{"formula": "TlBa2Nb3O10", "sg": "P4/mmm, tetragonal", "xc": "r2SCAN", "mh (∥ ab) [m0]": 1.4}